DFT results

Compound & Symmetry & Method & Width of the energy range where the principal components of Re ε differ in sign [eV] & Mean interband ε″ (800–2500 nm) \\
\hline
LaNiCuGa2 & P4/nmm & r2SCAN meta-GGA & 0.00 & 37 \\
Sr$_2$MgPd$_2$ & Fdd2 & r2SCAN meta-GGA & 0.00 & 38 \\
Ag$_4$Zn$_5$Sn & Immm & r2SCAN meta-GGA & 0.00 & 42 \\
Ca$_2$Cu$_5$Ga$_5$ & Pmmm & r2SCAN meta-GGA & 0.00 & 41 \\
FeNi$_6$Zn$_2$ & P$\bar{6}$2m & r2SCAN meta-GGA & 0.00 & 41 \\
YSc$_2$MgRh$_4$ & R$\bar{3}$m & r2SCAN meta-GGA & 0.00 & 41 \\
Ac3As2Se & Immm & r2SCAN+rVV10 & 0.00 & 0.18 \\
Nb14SnSb & Cmmm & r2SCAN meta-GGA & 0.00 & 53 \\
Ti$_2$Ni$_9$Ga & P4/mmm & r2SCAN meta-GGA & 0.00 & 46 \\
Hf$_2$Pt$_2$CuZn & Ibam & r2SCAN meta-GGA & 0.00 & 39 \\
La$_2$Pd$_2$Al & Immm & r2SCAN meta-GGA & 0.00 & 38 \\
Sc$_4$RuPt$_3$ & I4/mmm & r2SCAN meta-GGA & 0.00 & 35 \\
ZrTaB$_4$ & P6/mmm & r2SCAN meta-GGA & 0.00 & 26 \\
Sc$_2$IrIn$_8$ & P4/mmm & r2SCAN meta-GGA & 0.00 & 38 \\
CaRhPdSn$_2$ & P4/nmm & r2SCAN meta-GGA & 0.00 & 35 \\
Sc5Pd6Cu & Immm & r2SCAN meta-GGA & 0.00 & 32 \\
Ti$_5$Ta$_5$Mo$_2$ & C2/m & r2SCAN meta-GGA & 0.00 & 59 \\
Sr2Rh9B6 & P6/mmm & r2SCAN meta-GGA & 0.00 & 19 \\
BaAu$_2$Al$_2$ & C2/c & r2SCAN meta-GGA & 0.00 & 33 \\
HfTi$_2$Ni$_2$ & P4/mbm & r2SCAN meta-GGA & 0.00 & 56 \\
Mg3ZrPt4 & Pmma & r2SCAN meta-GGA & 0.00 & 45 \\
BaAl$_2$ & P6/mmm & r2SCAN meta-GGA & 0.00 & 21 \\
Sc2PSe & R-3m & r2SCAN meta-GGA & 0.31 & 3.5 \\
Hf6MnIr5 & Immm & r2SCAN meta-GGA & 0.00 & 48 \\